Computed values

1. a free-standing (110) film of 6 cation layers cut from tetragonal (P42/nmc) Hf0.5Zr0.5O2, indexed on a 3.6 × 3.6 × 5.2 Å cell, Hf and Zr in alternate planes, with 1 × (O replaced by NH) on each face per 26 Å² cell: PBEsol on r2SCAN+rVV10 geometries (remark: not checked against measurements; it may have no barrier to the lower form; only metastable) surface energy per unit area (mean of both faces, relative to the crystal and free NH3 and H2O at 0 K) 2.38 J m-2, ΔE vs. bulk m-phase (P21/c) and free NH3 and H2O at 0 K 754.6 meV per cation, surface functionalization energy per O replaced by NH (from the bare film, reactant NH3, byproduct H2O, negative if downhill) 0.839 eV
2. freestanding (110)-oriented tetragonal ZrO2 (P42/nmc) thin film with a thickness of 6 cation layers, indices based on a 3.6 × 3.6 × 5.2 Å unit cell, Cl substituted for 1 O per 26 Å² on each face, 2 Cl per O removed: LDA on r2SCAN+rVV10 geometries (remark: not checked against measurements; it may have no barrier to the lower form; only metastable) surface energy per unit area (mean of both faces, relative to the crystal and free HCl and H2O at 0 K) 0.98 J m-2, ΔE vs. bulk m-phase (P21/c) and free HCl and H2O at 0 K 325.6 meV per cation, energy of the exchange reaction between the bare film and HCl, evolving H2O, per O replaced by 2 Cl (negative if exothermic) -1.928 eV, absolute vacuum-level difference between the two surfaces 0.03 eV
3. freestanding (001)-oriented monoclinic HfO2 (P21/c) thin film with a thickness of 6 cation layers, 3 H2O adsorbed on each surface per 26 Å² cell: HSE06 on r2SCAN+rVV10 geometries (remark: the same calculation in r2SCAN+rVV10 missed its lab check) surface energy per unit area (mean of both faces, relative to the crystal and free H2O at 0 K) -0.30 J m-2, adsorption energy per H2O relative to the bare film (negative if favorable) -1.047 eV